Computed values

With PBEsol, we obtain for the band of the Si-O stretch of OH bonded to Si (mixed with the bend of OH bonded to Si; motion of the slab's own bonds; 4 modes per cell) at the reacting site before the step O-H* + InMe3 → O-InMe2* + CH4 on alpha-cristobalite SiO2 (101) surface carrying 4.9 × 10¹⁴ single silanols/cm² (1.6 nm² per periodic cell) (remark: not checked against measurements; rough, from few k-points) an IR band intensity per simulation cell (sum over both field directions parallel to the surface) of 610 km/mol. With PBEsol, we obtain for the band of the symmetric C-H stretch of CH2 bonded to C and N (the lower in wavenumber of 2 such; one mode per cell) at the reacting site after the step O-H* + Hf(NEtMe)4 → O-Hf(NEtMe)3* + HNEtMe on Si(100)-(2×1) with coadsorbed OH and H (one pair per dimer, all OH along one edge of the dimer row) (1.2 nm² per periodic cell) (remark: not checked against measurements; the product may have lower forms; rough, from few k-points) an IR band intensity per simulation cell (sum over both field directions parallel to the surface) of 59 km/mol. Calculations on the band of the antisymmetric Si-C stretch of CH3 bonded to Si (mixed with the rock of CH3 bonded to Si; one mode per cell) at the reacting site after the step N-H* + SiMe3Cl → N-SiMe3* + HCl on β-Si3N4(0001) with 6.0 NH2 and 6.0 NH per nm² (1.5 nm² cell) with r2SCAN+rVV10 (remark: not checked against measurements; the product may have lower forms) yield an integrated IR absorption intensity per cell, polarised along the surface normal of 0.6 km/mol. Calculations on the band of the Al-F stretch of F bonded to Al (mixed with the motion of the slab's own bonds; 7 modes per cell) on fluorinated α-Al2O3(0001), with 5.1 terminal F and 5.1 bridging F per nm² (1.4 nm² per periodic cell) with r2SCAN+rVV10 (remark: not checked against measurements) yield an integrated IR absorption intensity per cell, polarised along the surface normal of 520 km/mol. With PBEsol, we obtain for the band of the N-H stretch of weakly hydrogen-bonded NH bonded to three Al (6 modes per cell) on AlN(10-10) passivated with one OH group on every outermost Al and one H atom on every outermost N (0.9 nm² per periodic cell) (remark: not checked against measurements; rough, from few k-points) an IR band intensity per simulation cell (sum over both field directions parallel to the surface) of 910 km/mol. With PBEsol, we obtain for the band of the rock of CH2 bonded to C and N (mixed with the rock of CH3 bonded to C; rock of CH3 bonded to N; the higher in wavenumber of 2 such; 2 modes per cell) at the reacting site after the step O-H* + Hf(NEtMe)4 → O-Hf(NEtMe)3* + HNEtMe on Ge(100)-(2×1) with coadsorbed OH and H (one pair per dimer, all OH along one edge of the dimer row) (1.3 nm² per periodic cell) (remark: not checked against measurements; the product may have lower forms; rough, from few k-points) an IR band intensity per simulation cell (sum over both field directions parallel to the surface) of 31 km/mol. With PBEsol, we obtain for the band of the bend of OH bonded to two Hf (the highest in wavenumber of 3 such; one mode per cell) at the reacting site after the step O-H* + SiMe3(NMe2) → O-SiMe3* + HNMe2 on hydroxylated m-HfO2(001) surface at a bridging OH coverage of 7.6 nm⁻² (1.1 nm² per periodic cell) (remark: not checked against measurements; the product may have lower forms; rough, from few k-points) an IR band intensity per simulation cell (sum over both field directions parallel to the surface) of 160 km/mol. With rev-vdW-DF2, we obtain for the band of the skeletal bend at N bonded to two C, Hf and Ru (the lower in wavenumber of 2 such; one mode per cell) at the reacting site after the step Hf(NMe2)4 → Hf(NMe2)3* + NMe2* on bare Ru(0001) surface (1.0 nm² per periodic cell) (remark: not checked against measurements; the product may have lower forms) an integrated IR absorption intensity per cell, polarised along the surface normal of 0.3 km/mol.